LDA predicts that Bi substituting for In in In2S3 (space group R-3c) (1 in 16) (remark: doubtful: it includes the strain energy of another functional's geometry) has a substitutional energy of 0.87 eV.
r²SCAN+rVV10 gives an In4Ni2MgCa(010) slab (space group Amm2, no. 38) (8.4 Å film) (remark: doubtful: it includes the strain energy of another functional's geometry) a surface energy γ of 1.23 J/m².
r2SCAN predicts that a Ga3PdSc4(110) slab (space group P4/mmm, no. 123) (9.4 Å film) has a work function of 3.87 eV.
PBEsol gives a NaSO2Br(010) slab (space group P2_1/m, no. 11) (11.0 Å film) a surface energy γ of 0.09 J/m².